Crystal & Symmetry & Case & Functional & Remark & Result \\
\hline
ordered Ga0.5Al0.5Sb & Pm & - & HSE06@PBE & - & calculated widest band gap in the vicinity of the Fermi level 1.023 eV; calculated HOMO-LUMO energy gap ΔE_HL 1.023 eV \\
GaInAlN3 & C2/m & (100) surface plane, 7.5 Å film & GGA-PBEsol & - & ionisation energy 6.32 eV \\
NbCo2Al & P4/mmm & neutral Nb vacancy, 32-atom cell, from the pure elements & GGA-PBEsol & - & defect formation enthalpy ΔH_f 2.37 eV \\
TaWO4 & Cmmm & (100) surface plane, 10.5 Å film & GGA-PBE & doubtful: it includes the strain energy of another functional's geometry & E_surf 1.45 J/m^2 \\
FeNiB2 & Amm2 & (010) surface plane, 8.7 Å film & GGA-PBE & - & mean nearest-neighbor separation 1.934 angstrom; z_max − z_min of the slab's atomic positions 7.216 angstrom; minimum interatomic distance 1.733 angstrom \\
VWN2 & Imm2 & (100) surface plane, 9.8 Å film & r²SCAN & - & E_surf 2.78 J/m^2 \\
NiAl4 & I4/m & (110) surface, 8.6 Å film & GGA-PBE & - & WF 4.28 eV \\
B2AsSb & R3m & neutral boron interstitial, 28-atom cell, from the pure elements & GGA-PBE & - & defect formation enthalpy ΔH_f 3.37 eV \\
ordered Mg0.5Zn0.5Te0.125Se0.875 & Pm & - & GGA-PBE & - & electron band mass 0.13 m₀ \\
ordered Sc0.6In0.2Al0.2N & I4mm & (110) surface plane, 6.7 Å film & GGA-PBE & - & CBM depth below vacuum 2.64 eV \\
A15 V3Sn & - & lead incorporated on the tin sublattice, 25% Pb & PW91 & doubtful & average DOS within approximately ±0.4 eV of the Fermi level 1.196 states/eV per atom \\
RbBSe3 & P2_1/c & (010) surface plane, 18.4 Å film & MS2 & doubtful: it includes the strain energy of another functional's geometry & E_surf 0.11 J/m^2 \\
α-Ga2O3 & R-3c & (0001) surface plane, 4.5 Å film & optB86b-vdW & - & ionisation energy 6.37 eV \\
InGa2SbBi2 & P3m1 & - & r²SCAN & - & average DOS within approximately ±0.4 eV of the Fermi level 0.080 states/eV per atom \\
Sn2PbSi & P2_1/m & (010) surface plane, 6.7 Å film & r²SCAN & - & mean nearest-neighbor separation 2.701 angstrom; z_max − z_min of the slab's atomic positions 5.071 angstrom; minimum interatomic distance 2.636 angstrom \\
rock-salt BaTe & - & (110) surface plane, 10.0 Å film & PBE+D3 & - & calculated direct band gap 1.675 eV \\
chalcostibite CuSbS2 & - & (010) surface plane, 5.7 Å film & GGA-PBE & - & mean nearest-neighbor separation 2.299 angstrom; z_max − z_min of the slab's atomic positions 3.938 angstrom; minimum interatomic distance 2.232 angstrom \\
GeSi2N4 & P2_1/m & - & GGA-PBE & - & calculated widest band gap in the vicinity of the Fermi level 3.393 eV; calculated HOMO-LUMO energy gap ΔE_HL 3.393 eV \\
BiTe & P-3m1 & neutral Bi vacancy (site 3 of 3), 36-atom cell, Bi-rich & SevenNet-0+D3(BJ) (machine-learned potential) & - & defect formation enthalpy ΔH_f 1.32 eV \\
CsAlO2 & Fd-3m & - & rSCAN & - & calculated widest band gap in the vicinity of the Fermi level 5.563 eV; calculated HOMO-LUMO energy gap ΔE_HL 5.563 eV \\
Fe2PdPt5 & Fmmm & - & DFT-LDA & - & total magnetic moment per atom 0.91 μ_B/atom \\
Zr2CN & R-3m & (11-20) surface plane, 8.2 Å film & r²SCAN & - & average DOS within approximately ±0.2 eV of the Fermi level 0.249 states/eV per atom \\
TiGeSi & F222 & (110) surface plane, 8.4 Å film & GGA-PBE & doubtful: it includes the strain energy of another functional's geometry & E_surf 1.86 J/m^2 \\
Ti2CN & R-3m & - & GGA-PBE & - & average DOS within approximately ±0.4 eV of the Fermi level 0.314 states/eV per atom \\
rock-salt ZrN & Fm-3m & (001) surface, 9.2 Å film & PET-OMAD-S (machine-learned potential) & - & E_surf 1.42 J/m^2 \\
Au3Zn & Pm-3m & (111) surface, 11.6 Å film & GGA-PBE & doubtful: the k-mesh, or the interpolation on it, may be too coarse & average DOS within approximately ±0.2 eV of the Fermi level 0.431 states/eV per atom \\
half-Heusler MgNiBi & - & (110) surface plane, 11.1 Å film & GGA-PBE & - & average DOS within approximately ±0.2 eV of the Fermi level 0.487 states/eV per atom \\
ordered Si0.5Sn0.5 & P3m1 & neutral vacancy on the silicon sublattice (site 2 of 3), 24-atom cell & r2SCANh & doubtful & total spin magnetic moment of the cell 0.500 μB; max. atomic spin moment m_s 0.106 μB \\
Zn3S2Se & Imm2 & (100) surface plane, 7.6 Å film & GGA-PBEsol & doubtful: it includes the strain energy of another functional's geometry & E_surf 0.55 J/m^2 \\
PdNiB & Pmn2_1 & (100) surface plane, 7.7 Å film & DFT-LDA & - & average DOS within approximately ±0.2 eV of the Fermi level 0.519 states/eV per atom \\
ordered Cd0.5Hg0.5Se & P3m1 & (11-20) surface plane, 8.7 Å film & GGA-PBEsol & - & E_surf 0.23 J/m^2 \\
ZrV2N3 & P-3m1 & (10-10) surface plane, 7.8 Å film & GGA-PBEsol & - & mean nearest-neighbor separation 1.966 angstrom; z_max − z_min of the slab's atomic positions 6.672 angstrom; minimum interatomic distance 1.846 angstrom \\